Simulation summary

r2SCAN+rVV10 gives Zn on Bi's site in rhombohedral Bi2Te3 (R-3m) a distance from the Zn atom to its nearest neighbour, Te (charge -1) of 2.60 Å and a displacement of the Zn atom from the lattice site (charge -1) of 1.21 Å.